First-principles data

| compound | symmetry | theory | result |
|---|---|---|---|
| K$_{2}$F$_{3}$ | Imma | r2SCAN meta-GGA | electron effective mass along c 3.0 m_e; electron effective mass along [100] 16 m_e |
| K$_{3}$Tb(PO$_{4}$)$_{2}$ | P2$_{1}$/m | r2SCAN meta-GGA | electron effective mass along [010] 0.56 m_e; effective electron mass at 5° to the [101] direction 0.72 m_e; effective electron mass at 9° to the [10$\bar{1}$] direction 0.78 m_e |
| C13H17FO2 | C2 | r2SCAN+rVV10 | electron effective mass along [010] 1.7 m_e; conduction-band effective mass 6° off the bc-plane normal 21 m_e |
| C18H17NO | P-1 | r2SCAN+rVV10 | electron effective mass m$_{e}$* at 18° from a 1.1 m_e; conduction-band effective mass at 18° from the normal to the (001) plane 11 m_e; m$_{e}$* at 2° from the (010) plane normal 15 m_e |
| C$_{14}$H$_{4}$N$_{4}$F$_{6}$ | P$\bar{1}$ | r2SCAN+rVV10 | electron effective mass m$_{e}$* at 23° from a 3.8 m_e; effective electron mass at 15° to the [101] direction 8.5 m_e; m$_{e}$* at 14° from the (010) plane normal 27 m_e |
| CuMoO$_{4}$ | P2$_{1}$/c | r2SCAN meta-GGA | electron effective mass along [010] 3.5 m_e; conduction-band effective mass 5° off the bc-plane normal 31 m_e |
| HoI$_{2}$Br | C2/m | r2SCAN+rVV10 | electron effective mass m$_{e}$* at 11° from a 0.79 m_e; electron effective mass along [010] 1.1 m_e; conduction-band effective mass at 11° from the normal to the (001) plane 1.7 m_e |
| Cs$_{2}$Li$_{2}$SnBr$_{6}$ | C2/m | r2SCAN+rVV10 | conduction-band effective mass at 2° from the normal to the (001) plane 0.51 m_e; electron effective mass along [010] 0.60 m_e; electron effective mass m$_{e}$* at 2° from a 1.4 m_e |
| CsNb$_{2}$PS$_{10}$ | Pc | r2SCAN+rVV10 | conduction-band effective mass 3° off the bc-plane normal 4.1 m_e; electron effective mass along [010] 5.4 m_e; effective mass m$_{n}$* for electrons 3° away from the c axis 11 m_e |
| BiScS$_{3}$ | R3c | r2SCAN meta-GGA | effective mass of electrons in the (001) plane 1.8 m_e; electron effective mass along c 0.54 m_e |
| Rb2Re3S6 | C2/c | r2SCAN meta-GGA | electron effective mass along [100] 1.4 m_e; out-of-plane (⊥ ab) electron effective mass m* 1.9 m_e; electron effective mass along [010] 4.9 m_e |
| Ca$_{4}$Nb$_{2}$O$_{9}$ | P2$_{1}$/c | r2SCAN meta-GGA | electron effective mass along [010] 0.74 m_e; electron effective mass m$_{e}$* at 4° from a 4.4 m_e; conduction-band effective mass at 4° from the normal to the (001) plane 7.8 m_e |
| CaPdF$_{5}$ | C2/c | r2SCAN meta-GGA | electron effective mass along [010] 1.4 m_e; conduction-band effective mass 7° off the bc-plane normal 5.5 m_e; effective mass m$_{n}$* for electrons 7° away from the c axis 9.2 m_e |
| caledonite (Pb$_{5}$Cu$_{2}$(CO$_{3}$)(SO$_{4}$)$_{3}$(OH)$_{6}$) | - | r2SCAN+rVV10 | electron effective mass along c 11 m_e; electron effective mass along [010] 16 m_e |
| BaCeAgSeS$_{2}$ | Cmcm | r2SCAN+rVV10 | electron effective mass along [100] 0.85 m_e; electron effective mass along [010] 1.6 m_e; electron effective mass along c 1.7 m_e |
| ScPSe$_{2}$S$_{2}$ | P$\bar{1}$ | r2SCAN+rVV10 | effective mass of electrons at an angle of 7° to the crystallographic b axis 0.58 m_e; conduction-band effective mass 12° off the bc-plane normal 0.77 m_e; conduction-band effective mass at 9° from the normal to the (001) plane 9.5 m_e |